## C (space group Fd-3m), Mn on C's site, charge 0, spin 1/2, about D2d symmetry, nucleus: C with 4 C at 1.54 to 1.55 Å, 2.96 Å from the atom with the most spin, mean of 8 alike
PBEsol on HSE06 geometries results
isotropic ¹³C hyperfine coupling a: -1.19 MHz
axial ¹³C hyperfine coupling b (A∥ = a + 2b): 0.78 MHz
net spin on the atom (in its Voronoi cell): -0.001 electrons

## 4H-SiC, N-for-C substitution next to a Cl-for-C substitution, 4H polytype, charge -1, spin 1/2, on the hexagonal site of C and the hexagonal site of C, about C1 symmetry, nucleus: C with 4 Si at 1.84 to 1.90 Å, 1.84 Å from the atom with the most spin
r2SCAN on HSE06 geometries results
remark: in a test radical the isotropic part was over 25% off the all-electron value
isotropic ¹³C hyperfine coupling a: 32.2 MHz
axial ¹³C hyperfine coupling b (A∥ = a + 2b): 1.98 MHz